Simulation summary

We ran MACE-MPA-0 (machine-learned potential) on a neutral vacancy on the cobalt sublattice (VCo) in ZrCo$_{3}$Si$_{2}$ (P6/mmm) (36-site supercell, all Δμ = 0 relative to the elemental phases) and found that its formation enthalpy is 1.73 eV.